r²SCAN+SOC predicts that Al1 Hf1 N1 Ti1 Zr1 (Amm2) (1 + 1 superlattice) (remark: doubtful: it includes the strain energy of another functional's geometry) has a formation energy of -1.06 eV per atom.
DFT-PBEsol predicts that As1 O1 Y1 Zn1 (P4/nmm) has a formation energy of -1.88 eV per atom.
DFT-r2SCAN gives MgAl2S4 (I-4) a formation energy of -1.41 eV per atom.
DFT-r2SCAN gives Co3 Pt1 (Pmmn) (remark: doubtful: it includes the strain energy of another functional's geometry) a formation energy of -0.10 eV per atom.
DFT-r2SCAN predicts that a 2D sheet of As1 Se3 Sn1 (remark: doubtful: it includes the strain energy of another functional's geometry) has a formation energy of -0.20 eV per atom.
MS-PBEl gives Ru2BC (P-6m2) (4 + 4 superlattice) a formation energy of 0.16 eV per atom.
DFT (LDA) gives L10 VRh (remark: doubtful: it includes the strain energy of another functional's geometry) a formation energy of -0.36 eV per atom.
DFT-HSE06 predicts that Ba4 S1 Se1 Te2 (Pmm2) has a formation energy of -2.14 eV per atom.
rev-vdW-DF2 predicts that H2 In2 S1 Se1 (Pm) (2 + 2 superlattice) has a formation energy of -0.34 eV per atom.
DFT-r2SCAN gives B1 C1 Ni2 Rh4 Sc2 (P4/mmm) (2 + 2 superlattice) a formation energy of -0.61 eV per atom.
PET-MAD-S 1.6 (machine-learned potential) gives Cu4 Ge1 Se6 Ti1 (Cm) a formation energy of -0.49 eV per atom.
RPA@PBEsol predicts that Co2 Cu1 (I4/mmm) (remark: doubtful: it includes the strain energy of another functional's geometry) has a formation energy of 0.12 eV per atom.
mBEEF predicts that Pt2B (Pnnm) has a formation energy of -0.24 eV per atom.
MS-PBEl gives Pt2 Sb2 Sr1 (P4/nmm) (remark: doubtful: it includes the strain energy of another functional's geometry) a formation energy of -0.82 eV per atom.
DFT-HSE06 predicts that Ge4 Ni1 Pt1 (P21212) (2 + 2 superlattice) has a formation energy of -0.27 eV per atom.
DFT-PBEsol gives Sc4Au2TlCd (P4/mmm) (2 + 2 superlattice) a formation energy of -0.59 eV per atom.